First-principles data

Ni4RuZn5 (space group Pmmm); r2SCAN; nearest neighbours (Ni–Zn) 2.47 Å; nearest neighbours (Ru–Zn) 2.60 Å
PtB (space group P-1); r2SCAN; nearest neighbours (B–B) 1.94 Å; nearest neighbours (Pt–B) 2.19 Å
Sb2(SO4)3 (space group R-3); r2SCAN; nearest neighbours (S–O) 1.45 Å; nearest neighbours (Sb–O) 2.07 Å
CoIr (space group Cm); r2SCAN; nearest neighbours (Co–Ir) 2.53 Å; nearest neighbours (Co–Co) 2.55 Å
BaZn2(BO3)2 (space group P-1); r2SCAN; nearest neighbours (B–O) 1.36 Å; nearest neighbours (Zn–O) 1.89 Å; nearest neighbours (Ba–O) 2.69 Å
Lu2SnAt2 (space group R-3m); r2SCAN+rVV10; nearest neighbours (Lu–Sn) 2.97 Å; nearest neighbours (Lu–At) 3.21 Å
Zn6Ga5 (space group C2/m); r2SCAN; nearest neighbours (Zn–Ga) 2.55 Å
UTe2Br (space group C2/m); r2SCAN+rVV10; nearest neighbours (U–Br) 2.89 Å; nearest neighbours (U–Te) 3.05 Å